Calculated properties

Within r2SCAN+rVV10, a free-standing (112) film of 8 cation layers cut from tetragonal (P42/nmc) Hf0.5Zr0.5O2 (indexed on a 3.6 × 3.6 × 5.2 Å cell, Hf and Zr in alternate planes, with 1 H2O taken up on each face per 37 Å² cell) (remark: not checked against measurements; it may have no barrier to the lower form; sensitive to the arrangement of H; only metastable) is found to have a mean cation–O bond length for 3-coordinate O on the lower-vacuum-level side of 2.10 Å, a mean Bader charge on O atoms coordinated by 3 cations on the lower-vacuum-level face of -1.31 e, an average cation–OH bond length for OH coordinated to 1 cation on the lower-vacuum-level face of 1.95 Å and a mean q_Bader of OH bound to 1 cation (face with lower E_vac) of -0.63 e.

Within r2SCAN+rVV10, an unsupported (112) nanosheet comprising 8 cationic layers of t-HfO2 (P42/nmc) (indexed on a 3.6 × 3.6 × 5.2 Å cell, with 1 H2O taken up on each face per 36 Å² cell) (remark: not checked against measurements; it may have no barrier to the lower form; sensitive to the arrangement of H; only metastable) is found to have an average M–O_3c bond length at the higher-vacuum-level surface of 2.08 Å, an average Bader charge of 3-fold cation-coordinated oxygen at the higher-vacuum-level surface of -1.30 e, an average bond length of OH bonded to 1 cation on the surface with the higher vacuum level of 1.95 Å and an average OH Bader charge on the termination with the higher vacuum level (species bound to 1 cation) of -0.63 e.

Within r2SCAN+rVV10, an unsupported (101) nanosheet comprising 2 cationic layers of t-ZrO2 (P42/nmc) (indexed on a 3.6 × 3.6 × 5.2 Å cell, with 4 H2O taken up on each face per 45 Å² cell) (remark: not checked against measurements) is found to have an average bond length of 3-fold coordinated surface O of 2.12 Å, a mean Bader charge of 3-coordinate oxygen at the surface of -1.30 e, an average bond length of 4-fold coordinated surface O of 2.26 Å, a mean Bader charge of 4-coordinate oxygen at the surface of -1.34 e, a ⟨M–OH⟩ bond length for surface OH on 1 metal center of 2.11 Å and a mean QTAIM charge of surface OH with 1 nearest-neighbour cation of -0.70 e.